Hf2SnS4Se2 (space group P3m1) / HSE06+D3(BJ) / calculated direct band gap: 2.103 eV / median optical excitation energy: 5.702 eV
MgZn5Se6 (space group P3m1) / PBE0@PBE / calculated direct band gap: 3.202 eV
tetragonal scheelite BVO (space group I41/a), -3% uniaxial strain along [001], other dimensions held / vdW-DF2 / calculated direct band gap: 2.252 eV
Cd4MgZnSe4Te2 (space group Pmm2), at 3 GPa / r²SCAN / calculated direct band gap: 1.304 eV
lithium hexahydridoplatinate(IV) (space group Fm-3m), +1% uniaxial strain along [110] / r²SCAN / calculated direct band gap: 4.852 eV
Rb2AgTlF6 (space group C2/m), -2% uniaxial strain along [100] / GLLB-SC / calculated direct band gap: 3.178 eV
C5N4 (space group R3c) / HSE12 / calculated direct band gap: 8.155 eV / median optical excitation energy: 10.91 eV
orthorhombic SiS2 (space group Ibam), -4.5% biaxial strain in the (010) plane / WC / calculated direct band gap: 3.241 eV
ScGe2SbTe5 (space group P3m1), at 2 GPa / HSE / calculated direct band gap: 0.526 eV / orientationally averaged effective hole mass (harmonic average): 0.090 m_0
C4H6S2 (space group Fdd2) / HSE06+D3(BJ) / calculated direct band gap: 4.923 eV
C3H5NS2 (space group P-1), at 4.5 GPa / DFT-LDA / calculated direct band gap: 2.309 eV
Ba2SrZr2TiO9 (space group P-3m1), on the lattice of Ba2SrZr2PbO9 / HSEsol / calculated direct band gap: 4.041 eV